DFT results

transition-state theory on r2SCAN+rVV10 run on SiOCH model surface of methylated a-SiO2 (2.8 Si-CH3/nm², 1.4 OH/nm²), (benzene)(1,3-cyclohexadiene)ruthenium adsorbed, 1.45 nm² cell, gas at 10 Pa (remark: not checked against measurements; one patch of a glass that a learned potential made; the slab may have a lower form) finished: log10 of the equilibrium fractional coverage by the intact molecule, ignoring reactions (250 °C) = -7.2
transition-state theory on r2SCAN+rVV10 run on amorphous Si3N4 (4.3 NH2 and 4.3 NH per nm²) with WCl5 chemisorbed at a surface N-H site as N-WCl4* after loss of HCl, H2 adsorbed, 1.16 nm² cell, gas at 10 Pa (remark: not checked against measurements; one patch of a glass that a learned potential made; the slab has a lower form) finished: log10 of the equilibrium fractional coverage by the intact molecule, ignoring reactions (250 °C) = -8.0
transition-state theory on r2SCAN+rVV10 run on bare W(110), methoxo(methyl)bis(methylcyclopentadienyl)hafnium adsorbed on a full inhibitor layer of acetic acid (bound by AcOH → C2H3O2* + ½ H2; 7.4 per nm²), 1.48 nm² cell, gas at 10 Pa (remark: not checked against measurements; with estimated vibrations) finished: log10 of the equilibrium fractional coverage by the intact molecule, ignoring reactions (250 °C) = -9.5
transition-state theory on r2SCAN+rVV10 run on amorphous HfO2 surface bearing 6.7 OH groups per nm², H2O adsorbed on a full inhibitor layer of methoxytrimethylsilane (bound by SiMe3(OMe) + H* → SiC3H9* + CH4O; 2.5 per nm²), 1.19 nm² cell, gas at 10 Pa (remark: this method missed its lab check on layers' densities and losses; one patch of a glass that a learned potential made) finished: log10 of the equilibrium fractional coverage by the intact molecule, ignoring reactions (250 °C) = -3.0
transition-state theory on ωB97M-V//r2SCAN+rVV10 run on amorphous Al2O3 surface bearing 7.2 OH groups per nm², bis(tert-butylimido)bis(dimethylamido)molybdenum adsorbed on a full inhibitor layer of aniline (bound by aniline + OH* → C6H6N* + H2O; 4.5 per nm²), less one molecule per cell,, 1.11 nm² cell, gas at 10 Pa (remark: not checked against measurements; crowded by its periodic images; one patch of a glass that a learned potential made; the slab has a lower form; with estimated vibrations) finished: log10 of the equilibrium fractional coverage by the intact molecule, ignoring reactions (250 °C) = -7.3
transition-state theory on optB88-vdW//r2SCAN+rVV10 run on bare Cu(111), TaCl5 adsorbed, 0.88 nm² cell, gas at 10 Pa (remark: not checked against measurements) finished: log10 of the equilibrium fractional coverage by the intact molecule, ignoring reactions (250 °C) = -3.9
transition-state theory on rev-vdW-DF2//r2SCAN+rVV10 run on bare TiN(100), tricarbonyl(trimethylenemethane)ruthenium adsorbed on a full inhibitor layer of HCOOH (bound by HCOOH → CHO2* + ½ H2; 5.6 per nm²), 1.78 nm² cell, gas at 10 Pa (remark: not checked against measurements; with estimated vibrations) finished: log10 of the equilibrium fractional coverage by the intact molecule, ignoring reactions (250 °C) = -10.1
transition-state theory on optB88-vdW//r2SCAN+rVV10 run on (NH2 + H)/Si(100)-(2×1) (1 NH2 and 1 H per dimer, all NH2 on the same side of the row), (dimethylamino)trimethylsilane adsorbed, 1.18 nm² cell, gas at 10 Pa (remark: not checked against measurements) finished: log10 of the equilibrium fractional coverage by the intact molecule, ignoring reactions (250 °C) = -7.3
transition-state theory on optB88-vdW//r2SCAN+rVV10 run on clean (0001) facet of Ru, tricarbonyl(trimethylenemethane)ruthenium adsorbed on a full inhibitor layer of pentanenitrile (bound by BuCN → C5H8N* + ½ H2; 2.5 per nm²), 1.57 nm² cell, gas at 10 Pa (remark: not checked against measurements; with estimated vibrations) finished: log10 of the equilibrium fractional coverage by the intact molecule, ignoring reactions (250 °C) = -6.3
transition-state theory on rev-vdW-DF2//r2SCAN+rVV10 run on clean (110) facet of Mo, Mo(CO)6 adsorbed on a full inhibitor layer of 1-hexyne (bound by BuCCH → C6H9* + ½ H2; 5.9 per nm²), 1.54 nm² cell, gas at 10 Pa (remark: not checked against measurements; with estimated vibrations) finished: log10 of the equilibrium fractional coverage by the intact molecule, ignoring reactions (250 °C) = -10.7
transition-state theory on HSE06-D3(BJ)//r2SCAN+rVV10 run on amorphous TiO2 surface bearing 4.1 OH groups per nm², HfCl4 adsorbed on a full inhibitor layer of aniline (bound by aniline + OH* → C6H6N* + H2O; 2.7 per nm²), less one molecule per cell,, 1.46 nm² cell, gas at 10 Pa (remark: not checked against measurements; one patch of a glass that a learned potential made; with estimated vibrations) finished: log10 of the equilibrium fractional coverage by the intact molecule, ignoring reactions (250 °C) = 0.0